With HSE06 (relaxed in HSE06), we obtain for an interstitial O2 molecule in amorphous InGaZnO4 of low density (5.24 g/cm³) (at a site beside a void where it rests at charge 0 as a triplet O2 molecule, with O bonded to no metal, and O bonded to no metal) (remark: a learned potential made the glass; not checked against measurements, and a related check on crystals missed; one site in one model; includes a lasting rearrangement of the glass) a transition level below conduction band (0/-2) of 0.21 eV. With optB88-vdW//rev-vdW-DF2, we obtain for MoO(C₂H₄)F₃ on the (110) surface of molybdenum (remark: the same calculation in rev-vdW-DF2 missed its lab check) a formation energy (against Mo(s), CH4(g), HF(g), H2O(g) and H2(g)) of -3.41 eV. With HSE06 ΔSCF on r²SCAN+rVV10 geometries, we obtain for a surface O atom (bonded to Si, and to C of the adsorbate; 2.1 Å below the adsorbate-free surface's top heavy atom) beside reacted butanal (inserted into a surface Si-O bond) on amorphous SiO₂ surface with OH at an areal density of 4.1 nm⁻² (adsorption density 0.69 nm⁻²) (remark: its lab check passed, but had no case like this; one small patch, and a learned potential made the glass; the surface is metastable, as it has a lower form; other products may be lower) a core-level O 1s binding energy (from the vacuum level of the adsorbate-free surface, calibrated to one measured line) of 538.20 eV and a core-level O 1s binding-energy shift (relative to the substrate's own line) of 0.03 eV. With r²SCAN ΔSCF, we obtain for the F-H pair (Fᵢ–Hᵢ) in monoclinic HfO₂ (P2₁/c) (charge 0, atom: O with 1 H at 0.97 Å, 3 Hf at 2.19 to 2.35 Å, 1 F at 2.24 Å and 2 O at 2.50 to 2.68 Å, 1.0 Å from the defect) (remark: such values missed their lab check) a core-level O 1s binding-energy shift (relative to the same site in the perfect crystal) of 1.92 eV, a core-level O 1s binding-energy shift (relative to the mean over O's sites in the perfect crystal) of 1.68 eV, an initial-state part of the O 1s shift (relative to the same site in the perfect crystal) of 1.30 eV and a final-state (screening) part of the O 1s shift (relative to the same site in the perfect crystal) of 0.62 eV. With scalar-relativistic Hartree-Fock, we obtain for an isolated neutral Be–Cr atom pair (head-on approach along the lowest potential curve found, at the stated c.m. energy) (remark: not checked against measurements) a distance of closest approach (at 1 eV) of 1.985 Å, a distance of closest approach (at 3 eV) of 1.684 Å, a distance of closest approach (at 10 eV) of 1.259 Å, a distance of closest approach (at 30 eV) of 0.931 Å, a distance of closest approach (at 100 eV) of 0.677 Å and a distance of closest approach (at 300 eV) of 0.4642 Å. With transition-state theory on rev-vdW-DF2 on r²SCAN+rVV10 geometries, we obtain for one Ar atom in hydrogenated amorphous carbon (a-C:H) with 36% H (modelled as C96H54) (remark: not checked against measurements; the glass is a bond-switching model; uncertain by an order of magnitude or more; a real film may be far more permeable) a log10 of the permeability in mol/(m s Pa) (dilute gas, 25 °C, median over 5 cells) of -49.9, a log10 of the permeability in mol/(m s Pa) (dilute gas, 200 °C, median over 5 cells) of -36.6 and a log10 of the permeability in mol/(m s Pa) (dilute gas, 400 °C, median over 5 cells) of -29.8.